B3O6Sb [C2] by r2SCAN+rVV10 -> shear modulus G 44 GPa, modulus of elasticity 108 GPa
Ca3AlAs3 (calcium aluminum arsenide) [Pnma] by DFT (r2SCAN) -> shear modulus G 33 GPa, modulus of elasticity 81 GPa
LiMn2O3 (lithium manganese oxide) [P-1] by r2SCAN+U -> shear modulus G 78 GPa, modulus of elasticity 197 GPa
YTi2O5 [Cc] by r2SCAN+U -> shear modulus G 37 GPa, modulus of elasticity 101 GPa
NiFe2O4 (nickel iron oxide) [Pmma] by r2SCAN+U -> shear modulus G 71 GPa, modulus of elasticity 189 GPa [experimental value: NiFe2O4 (Fd-3m): shear modulus = 73.4 GPa (polycrystal, 298 K), Young's modulus = 180 GPa]
Ba3Sc2Ir2O12 [Pn-3m] by DFT (r2SCAN) -> shear modulus G 93 GPa, modulus of elasticity 232 GPa
Mn3Sc4In6Al11O36 [P321] by DFT (r2SCAN) -> shear modulus G 95 GPa, modulus of elasticity 246 GPa
Y3Fe2Si4 (yttrium iron silicide) [Amm2] by DFT (r2SCAN) -> shear modulus G 65 GPa, modulus of elasticity 161 GPa
CuNiF8 (copper nickel fluoride) [C2/c] by DFT (r2SCAN) -> shear modulus G 20 GPa, modulus of elasticity 52 GPa
CuFeO5SrY [P4/nmm] by r2SCAN+U -> shear modulus G 65 GPa, modulus of elasticity 170 GPa
Lu6CdSnO12 [R3] by DFT (r2SCAN) -> shear modulus G 72 GPa, modulus of elasticity 188 GPa
Zn2V2O7 [P-1] by DFT (r2SCAN) -> shear modulus G 37 GPa, modulus of elasticity 99 GPa